Simulation summary

Q: What does LAK on r²SCAN+rVV10 geometries give for 2H-phase WSe2 (P63/mmc) with 6.25% substitution of Sb for Se (dopant density 2.0×10²¹ cm⁻³) (bulk layered structure, periodically repeated neutral impurities, r2SCAN+rVV10 lattice of the pure host, spin-orbit coupling not included) (remark: the same calculation in HSE06 missed its lab check)?
A: The theoretical Δ(EC − EV) on doping for the host-like band edges is -0.100 eV.

Q: What does BEEF-vdW on rev-vdW-DF2 geometries give for an ordered monolayer of the phosphonic acid C18H39O3P (R-PO(OH)2 → RPO3H* + ½ H2, R = octadecyl) on bare (111)-oriented nickel surface (grafting density 3.85 molecules/nm², 1 per simulation cell) (remark: this kind of calculation missed its lab check; such changes were mostly too negative)?
A: The work function shift relative to the uncoated surface is -0.98 eV.

Q: What does BEEF-vdW on rev-vdW-DF2 geometries give for an ordered monolayer of the thiol C12H23F3S (R-SH → RS* + H*, R = 12,12,12-trifluorododecyl, H* on a surface anion) on pristine AlN(10-10) (grafting density 2.59 molecules/nm², 2 per simulation cell) (remark: this kind of calculation missed its lab check; such changes were mostly too negative)?
A: The change in work function after coating, taken as the vacuum-level step with band bending neglected is 0.03 eV.

Task: estimate the HSE06 hybrid DFT result for a Ga dangling bond with three N back-bonds plus an added O atom near the interface between Al2SiO5 and GaN(0001) (0.8 Å deep in GaN, interface 1, Ga-face (0001) GaN/Al2SiO5) (remark: one site in one model; the site was built around H, so may be tight; a lower structure may be missing; the passivant also bonds to other atoms; not checked against measurements).
Answer: binding energy of O relative to a free O atom (positive if bound), charge state +1 before and after binding 2.01 eV and E_bind(O) (relative to the isolated atom, εF at the VBM of GaN, positive if exothermic) 2.01 eV

Q: What does HSE06 on r²SCAN geometries give for a Zn atom (bonded to 5 O; 3.04 Å from the defect) at interstitial H (charge -1; as H on metal; nearest metals Zn at 1.7 Å, Zn at 1.7 Å, Zn at 2.6 Å, Zn at 2.7 Å and Zn at 3.0 Å) in amorphous oxide with a metal composition of In:Ga:Zn = 2:1:3 (remark: such values missed their lab check; a learned potential made the glass; usually not the lowest form at this charge; includes a lasting rearrangement of the glass)?
A: The C_Q(⁶⁷Zn) is -11.1 MHz.

Q: What does r²SCAN+rVV10 give for the reaction Zn* + F* + H2O(g) → Zn(OH)* + HF(g) at a top Zn atom (originally bonded to 5 F) on ZnF2(110) (periodic surface cell, 1.65 nm² in area) (remark: not checked against measurements)?
A: The ΔE of ligand uptake is 0.05 eV.

Q: What does DFT-LDA give for a bilayer of α-In2Se3-type In2Te3 (fourfold side up) on α-In2Se3-type In2Te3 (fourfold side down) in AbBcA BcAaB stacking (site order: bottom to top, uppercase = anion) (remark: not checked against measurements; a layer's own planes slip at some shifts, so it may keep its form only by symmetry)?
A: The interlayer distance between facing atomic planes is 2.663 Å, the in-plane rigid-layer mode frequency is 17.6 cm^-1 and the layer-breathing phonon frequency with the layers treated as rigid is 22.0 cm^-1.

Q: What does r2SCAN meta-GGA give for a SnS-type SnGeSSe monolayer with Ge and Se on top and Sn and S on the bottom (in a form with the cell's two metals shifted opposite ways, on the polar form's lattice) (remark: not checked against measurements)?
A: The energy relative to the polar phase is 167.04 meV per 4-atom cell.

Q: What does r2SCAN meta-GGA give for a Zn atom (bonded to 3 O and 1 H; to 5 O without the defect; 1.91 Å from the defect) at an O vacancy holding one H (charge +1; as H on metal; the missing O was bonded to 2 Ga and 2 Zn; nearest metals Ga at 2.2 Å, Zn at 2.4 Å, Ga at 2.4 Å, Zn at 2.6 Å and Ga at 3.5 Å) in amorphous Ga-Zn-O with Ga:Zn = 2:1 (remark: not checked against measurements; a learned potential made the glass; without the cell's charged background, about 0.2 eV higher per unit of positive charge; with the core hole its sign may differ)?
A: The initial-state Zn 1s core-level binding energy shift relative to the Zn average in the defect-free film is 0.86 eV and the initial-state Zn 1s core-level binding energy shift relative to the same atom in the defect-free structure is 0.66 eV.

Q: What does LAK on r²SCAN geometries give for an O atom (bonded to 1 In, 1 Ga and 1 Zn; 2.66 Å from the defect) at an O vacancy with one H 6.0 Å away (charge -1; as H on metal; the missing O was bonded to 1 In and 2 Ga; the metals nearest to the vacant site are In at 2.0 Å, Zn at 2.3 Å, Ga at 2.5 Å, Ga at 3.0 Å and In at 3.1 Å) in amorphous oxide with a metal composition of In:Ga:Zn = 2:3:1 (remark: such values missed their lab check; a learned potential made the glass; it may ionize in a larger cell; metals trap two of the electrons, and in HSE06 such forms are almost never as stable as charge +1)?
A: The NQCC C_Q for ¹⁷O is 3.93 MHz.

Q: What does HSE06-D3(BJ) give for the band of the O-H stretch of weakly hydrogen-bonded OH bonded to Si (2 modes per cell) at the reacting site after the step O-H* + SiMe3(NMe2) → O-SiMe3* + HNMe2 on hydroxylated α-cristobalite SiO2(101) (single silanols, 4.9 OH/nm²) (computational cell 1.6 nm² in area) (remark: such values missed their lab check in r2SCAN+rVV10; the product may have lower forms)?
A: The intensity-weighted centroid of the harmonic frequencies is 3843 cm^-1.

Q: What does RPBE ΔSCF on r²SCAN+rVV10 geometries give for an O atom (bonded to C and Hf, and to Ru of the surface; one of 3 alike) of intact adsorbed Hf(OiPr)4 on bare Ru(0001) (coverage 0.63 per nm²) (remark: not checked against measurements)?
A: The core-level O 1s binding-energy shift (relative to O bonded to C and Hf in gaseous Hf(OiPr)4, after adding the adsorbate-free surface's work function) is -0.48 eV.

Q: What does r²SCAN+rVV10 give for the etch step (*N)2(*NH)Si(CF3) + HF(g) → (*N)2(*NH)SiF + CHF3(g) (HF replacing CF3) on β-Si3N4(0001) surface with 6.0 NH2 groups and 6.0 NH groups per nm² (simulation box with 1.50 nm² in-plane area)?
A: The slab HOMO energy vs. vacuum before the reaction step is -4.63 eV, the slab LUMO energy vs. vacuum before the reaction step is -0.63 eV and the dipole change Δμ per cell along the outward surface normal (TS minus starting surface) is -0.62 e Å.

Task: estimate the HSE06 hybrid DFT result for an interfacial N dangling bond backed by two Si and one Ga, with H added, in Si3N4 on the polar faces of Al0.25Ga0.75N (1.1 Å into amorphous Si3N4 from interface 1 (metal-polar Al0.25Ga0.75N(0001)/Si3N4)) (remark: one site in one model; a lower structure may be missing; not checked against measurements).
Answer: ΔE_rxn for passivation at EF = (EC + EV)/2 of Al0.25Ga0.75N (molecular H2 reservoir, negative = exothermic) -1.81 eV

Task: estimate the HSE06 on r²SCAN+rVV10 geometries result for Ba-substituted polar orthorhombic Hf0.5Zr0.5O2 with Ba on 3.12% of cation sites and 1.56% of the O sites vacant to compensate it (biaxially strained (0%) (111) film, single Zr16Hf15BaO63 SQS, coherent polarization reversal, O-crossing path through Pbcm (cation planes traversed)) (remark: not checked against measurements).
Answer: ferroelectric switching barrier 170.1 meV per formula unit

Q: What does HSE06 on r²SCAN geometries give for MgZnO2 (Pmc21) with F on 6.25% of the O sites (2.6×10²¹ cm⁻³) (ordered alloy, periodic array of neutral dopants, site beside 2 Mg and 2 Zn, at the undoped r2SCAN lattice, site symmetry m, no spin-orbit coupling) (remark: not checked against measurements; another form is close in energy, and other methods may prefer it)?
A: The n/ND is 1.

Q: What does r2SCAN meta-GGA give for an O atom (bonded to 1 In and 2 Ga; 3.91 Å from the defect) at interstitial H (charge +1; as a hydroxyl; nearest metals Ga at 2.4 Å, Ga at 2.6 Å, Ga at 2.7 Å, In at 2.8 Å and In at 2.9 Å) in amorphous In-Ga-O with In:Ga = 1:5 (remark: not checked against measurements; a learned potential made the glass; without the cell's charged background, about 0.2 eV higher per unit of positive charge; with the core hole its sign may differ)?
A: The initial-state O 1s core-level binding energy shift relative to the O average in the defect-free film is -0.28 eV and the initial-state O 1s core-level binding energy shift relative to the same atom in the defect-free structure is -0.11 eV.

Q: What does r²SCAN+rVV10 on rev-vdW-DF2 geometries give for an ordered monolayer of the thiol C11H25NS (R-SH → RS* + ½ H2, R = 11-aminoundecyl) on bare (100)-oriented copper surface (grafting density 4.51 molecules/nm², 2 per simulation cell) (remark: not checked against measurements)?
A: The φ (uncoated substrate) is 4.65 eV.

Q: What does transition-state theory on HSE06//r²SCAN+rVV10 with r²SCAN+rVV10's prefactor give for a single Ni adatom on 4H-SiC(0001), with one H on each top Si atom (remark: the same calculation in r2SCAN+rVV10 missed its lab check on barriers)?
A: The surface-diffusion hop rate per path, lowest-barrier direction, 25 °C is 510000 s⁻¹, the surface-diffusion hop rate per path, lowest-barrier direction, 100 °C is 1.3e+07 s⁻¹, the surface-diffusion hop rate per path, lowest-barrier direction, 250 °C is 5.3e+08 s⁻¹ and the surface-diffusion hop rate per path, lowest-barrier direction, 400 °C is 4.2e+09 s⁻¹.

Task: estimate the HSE06 ΔSCF on r²SCAN geometries result for a Ga atom (neighbours O at 1.82, 1.84, 1.88 and 1.88 Å; nearest metal In at 3.26 Å; 2.66 Å from the defect) at interstitial H (charge +1; as a hydroxyl; nearest metals Ga at 2.3 Å, Zn at 2.5 Å, Ga at 2.7 Å, In at 2.7 Å and Ga at 3.0 Å) in amorphous oxide with a metal composition of In:Ga:Zn = 3:2:1 (remark: not checked against measurements; a learned potential made the glass; without the cell's charged background, about 0.2 eV higher per unit of positive charge).
Answer: Ga 2p core-level shift (CLS) from the mean Ga binding energy in the pristine film 0.12 eV

Task: estimate the RPBE//r²SCAN+rVV10 result for the etch step *ZrF2 + *O + HF(g) → *ZrF2-F + *O-H (HF splitting its H-F bond; once the site has reacted with 2 HF) on pristine (001) facet of monoclinic-phase ZrO2 (simulation box with 1.07 nm² in-plane area) (remark: not checked against measurements; other bonds change too; the surface is metastable, as it has a lower form).
Answer: reaction energy at the most favourable site found (product relative to separated reactants) -0.80 eV

Q: What does LAK on r²SCAN geometries give for a Ga atom (bonded to 4 O; 2.21 Å from the defect) at an O vacancy with one H 2.0 Å away (charge -1; as H on metal; the missing O was bonded to 3 Ga; the metals nearest to the vacant site are Ga at 1.2 Å, Ga at 1.5 Å, Ga at 2.9 Å, Ga at 3.3 Å and Ga at 3.5 Å) in amorphous Ga-Zn oxide (Ga:Zn = 5:1) (remark: such values missed their lab check; a learned potential made the glass; metals trap two of the electrons; includes a lasting rearrangement of the glass)?
A: The quadrupole interaction constant C_Q of the ⁷¹Ga nucleus is -16.0 MHz.

Task: estimate the r2SCAN meta-GGA result for ZnO in P63mc (wurtzite structure, under a constant hydrostatic pressure of 8 GPa, in tension along [0001], other stresses relaxed, stress and strain counted from the hydrostatic state).
Answer: lateral strain normal to both the tensile axis and [2-1-10] at 15% elongation -4.9 %, lateral strain normal to both the tensile axis and [2-1-10] at 17.5% elongation -5.5 %, lateral strain normal to both the tensile axis and [2-1-10] at 20% elongation -5.8 %, lateral strain normal to both the tensile axis and [2-1-10] at 22.5% elongation -5.7 %, lateral strain normal to both the tensile axis and [2-1-10] at 23.8% elongation -5.4 % and lateral strain normal to both the tensile axis and [2-1-10] at 25% elongation -3.8 %

Q: What does ωB97M-V//ωB97X-D3(BJ) give for gaseous MoCl3(NCMe)2⁻ (quintet, in loosely held pieces, anion of: bis(acetonitrile)trichloromolybdenum) (remark: the singlet is spin-contaminated, so the true gap may differ much; a ground state's spin is unsure)?
A: The electronic energy difference (singlet minus quintet) is 0.35 eV.